r2SCAN molecular dynamics predicts that the recoil ejection of F from the surface of initially bare MgO(100), with O replaced by 2 F at 0.7 per nm² (15.3 eV F recoil perpendicular to and away from the surface, site 1.86 Å below the outermost atom, 5 F–Mg surface bonds, cell area 1.41 nm², 0 K, one run) has a potential energy change at 40.03 fs of 7.36 eV, a potential energy change at 48.05 fs of 8.09 eV and a potential energy change at 57.7 fs of 8.57 eV. r2SCAN-D4/SMD//B3LYP-D4 gives the aqueous oxidation of the Si-H bond of SiH2(NH2)-H (a cluster model of hydrogen-rich nitride or polysilazane) by peracetic acid (3 further explicit waters, etchant at 1 mol/L, multistep oxidation) (remark: this method missed its lab check; no saddle was found, so a constrained structure stands in for it) a relative Gibbs energy of TS1 (Si-O formation, 25 °C, separated reactants taken as zero) of 31.4 kJ/mol. DFT-PBEsol gives Zr in P63/mmc (in shear on (0001) along [2-1-10], other stresses relaxed) (remark: the same calculation in r2SCAN missed its lab check) an ideal shear strength (ISS) taken as the first peak in true stress of 2.37 GPa. r2SCAN on r2SCAN+rVV10 geometries gives intact adsorbed SiH(NMe2)3 on hydroxylated m-ZrO2(-111) at a bridging OH coverage of 4.5 nm⁻² (0.75 nm⁻² coverage) (remark: a bond of the surface opens) an E_vac(with adsorbate) − E_vac(without adsorbate) of -0.69 eV. ωB97X-D3(BJ) gives the transition state for conversion of Ta(CH3)3Cl2 and HBr into Ta(CH3)2BrCl2 and CH4 by homogeneous vapor-phase protonolysis (singlet pathway) a magnitude of the imaginary wavenumber of 326 1/cm and a Hirshfeld charge of the first reactant fragment of 0.02 e. DFT-r2SCAN predicts that an H atom (neighbours Ga at 1.57 Å (which has 3 O), Ga at 2.03 Å (3 O); nearest O at 2.50 and 2.59 Å) at an O vacancy holding one H (charge -1; as H on metal; the missing O was bonded to 3 Ga; nearest metals Ga at 1.4 Å, Ga at 1.9 Å, Ga at 2.0 Å, Ga at 3.2 Å and Ga at 3.5 Å) in amorphous In-Ga oxide (In:Ga = 1:5) (remark: such values missed their lab check, which had only other elements; a learned potential made the glass; metals trap two of the electrons, and in HSE06 such forms are almost never as stable as charge +1) has a nuclear quadrupole coupling constant C_Q of ²H of 0.070 MHz and an asymmetry η_Q of the quadrupole coupling tensor of 0.35. DD-PBE0 on HSE06 geometries gives the Au-Ge pair (Au_Si–Ge_Si) in Si (charge +1, spin 1, about Cs symmetry, nucleus: Si with 4 Si at 2.35 to 2.36 Å, 5.94 Å from the atom with the most spin, mean of 4 alike) (remark: the ground state is unsure; the isotropic part lacks core polarization) an isotropic hyperfine interaction with the ²⁹Si nucleus of -7.97 MHz and a ²⁹Si dipolar hyperfine coupling T (A∥ = a_iso + 2T) of -2.25 MHz. HSE06 ΔSCF on r2SCAN+rVV10 geometries predicts that a surface O atom (bonded to 2 Hf, and to Si of the adsorbate; level with the adsorbate-free surface's top heavy atom) beside intact adsorbed trisilylamine on bare monoclinic-phase HfO2 (-111) substrate (0.76 nm⁻² coverage) (remark: its lab check passed, but had no case like this; at best metastable, as a reacted form is lower) has an O 1s binding energy (referenced to the vacuum level of the adsorbate-free surface, calibrated to one measured line) of 535.87 eV and an O 1s binding energy shift relative to the substrate peak of 0.38 eV. DFT-r2SCAN predicts that an O atom (bonded to 4 In; 2.58 Å from the defect) at interstitial H (charge +1; as a hydroxyl; nearest metals In at 2.7 Å, In at 2.7 Å, In at 2.7 Å, In at 3.2 Å and In at 3.2 Å) in amorphous In-Ga-Zn oxide (In:Ga:Zn = 10:1:1) (remark: such values missed their lab check; a learned potential made the glass; the structure isn't a minimum in HSE06) has a NQCC C_Q for ¹⁷O of 2.29 MHz and an asymmetry η_Q of the quadrupole coupling tensor of 0.26. transition-state theory with Eckart tunneling on CCSD(T)//ωB97X-D3(BJ) gives the homogeneous gas-phase protolytic reaction between HfCl3I and HI producing HfCl2I2 and HCl (remark: the same calculation in ωB97M-V missed its lab check on rates; its basis overbinds saddles with such heavy atoms, so the barrier is probably too low) a base-10 logarithm of the limiting high-pressure rate constant k_∞ in cm³ molecule⁻¹ s⁻¹ at 100 °C of -18.6, a base-10 logarithm of the limiting high-pressure rate constant k_∞ in cm³ molecule⁻¹ s⁻¹ at 200 °C of -17.4, a base-10 logarithm of the limiting high-pressure rate constant k_∞ in cm³ molecule⁻¹ s⁻¹ at 300 °C of -16.6 and a base-10 logarithm of the limiting high-pressure rate constant k_∞ in cm³ molecule⁻¹ s⁻¹ at 400 °C of -16.0. r2SCAN with semicore states gives an O atom (bonded to 1 In and 3 Zn at 1.90 to 2.15 Å) in amorphous In-Zn oxide (In:Zn = 1:2) (defect-free, quenched sample 7) (remark: such values missed their lab check; a learned potential made the glass) a NQCC C_Q for ¹⁷O of -1.66 MHz. r2SCAN+rVV10 gives the reaction As-Se + H2 → As-H + H-Se of one molecule with one As-Se bond in a-As2Se3 (for one representative 2.42 Å As–Se bond, attacked As coordinated by 3 Se, leaving Se by 2 As, As–Se–As angle 91°) (remark: this method missed its lab check on reaction energies; a learned potential made the glass; the attacked bond doesn't fully break) an energy of reaction from the separated gas molecule and glass, negative when energetically favored of 1.02 eV.